Simulation summary

With r2SCAN+rVV10, we obtain for tetragonal SnCaTeSe (space group P4/nmm) a volumetric mass density of 5.18 g/cc and an atomization energy per atom of 3.95 eV per atom.
Calculations on trigonal BiMg4Ba2Sb3 (space group P-3m1) with r2SCAN yield a volumetric mass density of 4.76 g/cc, an energy relative to competing phases of 1 meV/atom and an atomization energy per atom of 3.01 eV per atom.
Calculations on GaAlAs2 (space group P3m1) with r2SCAN+rVV10 yield a volumetric mass density of 4.52 g/cc, an energy relative to competing phases of 12 meV/atom and an atomization energy per atom of 3.74 eV per atom.
Calculations on monoclinic UMnPbSrO6 (space group Pc) with r2SCAN+U yield a volumetric mass density of 7.90 g/cc and an energy relative to competing phases of 48 meV/atom.
Calculations on trigonal Ga4Mn12Na4K3As12Te4 (space group P-3m1) with r2SCAN yield a volumetric mass density of 4.34 g/cc, an energy relative to competing phases of 89 meV/atom, an atomization energy per atom of 3.15 eV per atom and a density of states at the Fermi energy of 0.12 per eV per atom.
Measurements on TiO2 (P42/mnm) find a density of 4.2 g/cm³ (rutile, 293 K). With r2SCAN+U, we obtain for rutile (titanium dioxide) a volumetric mass density of 4.23 g/cc and an energy relative to competing phases of 8 meV/atom.
With r2SCAN, we obtain for trigonal Ho2CaTe3 (space group P-3m1) a volumetric mass density of 7.03 g/cc and a density of states at the Fermi energy of 0.368 per eV per atom.
Calculations on tetragonal W2Ta3 (space group I4/mmm) with r2SCAN+rVV10 yield a volumetric mass density of 17.89 g/cc, an energy relative to competing phases of 4 meV/atom, an atomization energy per atom of 8.45 eV per atom and a density of states at the Fermi energy of 0.85 per eV per atom.
With r2SCAN+rVV10, we obtain for Ta5Sb3As (space group Cm) a volumetric mass density of 12.35 g/cc, an energy relative to competing phases of 3 meV/atom, an atomization energy per atom of 6.22 eV per atom and a density of states at the Fermi energy of 0.35 per eV per atom.
Calculations on monoclinic Pt2P2HS2Cl (space group Pc) with r2SCAN yield a volumetric mass density of 5.63 g/cc, an energy relative to competing phases of 14 meV/atom and an atomization energy per atom of 4.06 eV per atom.
Calculations on cubic Zn2LiGe (space group F-43m) with r2SCAN yield a volumetric mass density of 5.77 g/cc, an atomization energy per atom of 2.13 eV per atom and a density of states at the Fermi energy of 0.279 per eV per atom.
With r2SCAN+rVV10, we obtain for Ag2CuAsSe2S2 (space group Pmn21) a volumetric mass density of 5.52 g/cc, an energy relative to competing phases of 70 meV/atom and an atomization energy per atom of 3.25 eV per atom.